Q: What does GFN1-xTB (tight binding) give for SnPbSi2Ge4 (space group Fmm2) (-3% biaxial strain in the (001) plane)?
A: The total energy per atom referenced to zero strain is 12.90 meV/atom and the mean in-plane stress σ∥ (positive = tensile) is -2.577 GPa.

Task: estimate the GFN1-xTB (tight binding) result for ordered Ge0.5Si2.5N4 (space group I-4, tetragonal) (+4.5% biaxial (100) strain at constant perpendicular cell length).
Answer: total energy per atom referenced to zero strain 54.70 meV/atom and mean in-plane stress σ∥ (positive = tensile) 16.66 GPa

Task: estimate the PBE+D3(BJ) result for ordered In0.25Ga0.75Te (space group P3m1, trigonal) (uniaxially strained by +2% along [1-100]).
Answer: total energy per atom referenced to zero strain 2.133 meV/atom and σ (uniaxial, tension positive) 1.141 GPa

Task: estimate the PBE result for Cd5Sn intermetallic (space group R32, rhombohedral) (+2% biaxial (0001) strain at constant perpendicular cell length) (remark: doubtful).
Answer: total energy per atom referenced to zero strain 6.477 meV/atom

Q: What does PBE give for YFeCu intermetallic (space group Imma, orthorhombic) (+2% biaxial (001) strain at constant perpendicular cell length) (remark: doubtful)?
A: The total energy per atom referenced to zero strain is 7.432 meV/atom.

Q: What does r2SCAN give for GeSi2O6 (space group C2, monoclinic) (biaxial ε∥ = +1.5%, (010) plane)?
A: The total energy per atom referenced to zero strain is 1.299 meV/atom and the mean in-plane stress σ∥ (positive = tensile) is 1.644 GPa.

Task: estimate the MACE-MPA-0+D3(BJ) (machine-learned potential) result for WS2 (tungsten disulfide) (space group P63/mmc, hexagonal) (biaxial ε∥ = -1.2%, (0001) plane).
Answer: total energy per atom referenced to zero strain 5.384 meV/atom and mean in-plane stress σ∥ (positive = tensile) -4.139 GPa

Q: What does CHGNet 0.3.0 (machine-learned potential) give for AgBiCrMoO8 (space group I-4, tetragonal) (biaxial ε∥ = -2%, (110) plane)?
A: The total energy per atom referenced to zero strain is 2.949 meV/atom and the mean in-plane stress σ∥ (positive = tensile) is -1.700 GPa.

Q: What does LDA give for Ag5NiSn2 intermetallic (space group Pmm2, orthorhombic) (uniaxially strained by +2% along [100]) (remark: doubtful)?
A: The total energy per atom referenced to zero strain is 2.488 meV/atom.

Task: estimate the PBE result for a sheet of In5GaSe6 (+2.4% biaxial strain in its plane).
Answer: total energy per atom referenced to zero strain 7.078 meV/atom and average in-plane stress σ2D (+ tensile, − compressive) 1.454 N/m

Task: estimate the PET-OMat-S (machine-learned potential) result for ordered Mg0.5Cd0.5Te (space group R3m, rhombohedral) (biaxial ε∥ = -1%, (0001) plane).
Answer: total energy per atom referenced to zero strain 1.329 meV/atom and mean in-plane stress σ∥ (positive = tensile) -0.607 GPa

Task: estimate the PET-MAD-S 1.6 (machine-learned potential) result for CSi9 (space group I-4, tetragonal) (+4.5% shear deformation between [100] and [001]).
Answer: total energy per atom referenced to zero strain 9.709 meV/atom and shearing stress 3.886 GPa

Task: estimate the PET-OMat-S (machine-learned potential) result for scandium niobium carbide (ScNbC2) (space group R-3m, rhombohedral) (biaxial ε∥ = -2%, (11-20) plane).
Answer: total energy per atom referenced to zero strain 14.79 meV/atom and mean in-plane stress σ∥ (positive = tensile) -10.20 GPa

Task: estimate the PET-OMat-S+D3(BJ) (machine-learned potential) result for a sheet of Hf2TiSnS8 (+1.5% uniaxial strain in its plane, at right angles to a shortest lattice vector, other dimensions held).
Answer: total energy per atom referenced to zero strain 1.855 meV/atom and σ2D (uniaxial, tensile positive) 1.047 N/m

Task: estimate the MACE-MPA-0 (machine-learned potential) result for ordered Hf0.75Zr0.25O2 (space group P1, triclinic) (biaxial ε∥ = -0.75%, (001) plane).
Answer: total energy per atom referenced to zero strain 1.728 meV/atom and mean in-plane stress σ∥ (positive = tensile) -3.297 GPa

Q: What does PET-MAD-S 1.6 (machine-learned potential) give for cubic cesium lead bromide (space group Pm-3m, cubic) (+3% axial strain along [110] at fixed cross-section)?
A: The total energy per atom referenced to zero strain is 3.501 meV/atom and the σ (uniaxial, tension positive) is 0.880 GPa.

Q: What does rigid-ion Morse (force field) give for ordered Mg0.5Zn0.5O (space group P3m1, trigonal) (+2% biaxial (0001) strain at constant perpendicular cell length)?
A: The total energy per atom referenced to zero strain is 8.863 meV/atom and the mean in-plane stress σ∥ (positive = tensile) is 5.715 GPa.

Q: What does PBEsol give for ordered ZnSn0.5Si0.5O3 (space group R3, rhombohedral) (biaxial ε∥ = -1.2%, (0001) plane)?
A: The total energy per atom referenced to zero strain is 4.275 meV/atom and the mean in-plane stress σ∥ (positive = tensile) is -5.339 GPa.

Task: estimate the PET-OMat-S (machine-learned potential) result for a two-dimensional (2D) nanosheet of CuF2 (copper(II) fluoride) (strained +2.4% along both in-plane axes).
Answer: total energy per atom referenced to zero strain 4.085 meV/atom and average in-plane stress σ2D (+ tensile, − compressive) 0.854 N/m

Task: estimate the PET-OMAD-S (machine-learned potential) result for a two-dimensional (2D) nanosheet of GeTaVS6 (+6% in-plane uniaxial strain perpendicular to the shortest lattice vector).
Answer: total energy per atom referenced to zero strain 12.64 meV/atom and σ2D (uniaxial, tensile positive) 2.987 N/m

Q: What does PET-OMat-S (machine-learned potential) give for ordered Ta0.5Nb0.5N (space group Pmma, orthorhombic) (uniaxially strained by -0.5% along [010])?
A: The total energy per atom referenced to zero strain is 0.393 meV/atom and the σ (uniaxial, tension positive) is -2.260 GPa.

Q: What does PBE give for Mg3Al4 intermetallic (space group C2/m, monoclinic) (+2% biaxial (001) strain at constant perpendicular cell length) (remark: doubtful: it includes the strain energy of another functional's geometry)?
A: The total energy per atom referenced to zero strain is -7.928 meV/atom.

Task: estimate the rigid-ion Morse (force field) result for manganese nickel oxide (Mn2NiO3) (space group P-3m1, trigonal) (uniaxially strained by -2.4% along [0001]).
Answer: total energy per atom referenced to zero strain 4.036 meV/atom and σ (uniaxial, tension positive) -5.132 GPa

Q: What does MACE-MPA-0 (machine-learned potential) give for ScInGa2Al2N6 (space group Cm) (+1% biaxial strain in the (100) plane, other dimensions held)?
A: The total energy per atom referenced to zero strain is 2.625 meV/atom and the mean in-plane stress σ∥ (positive = tensile) is 3.292 GPa.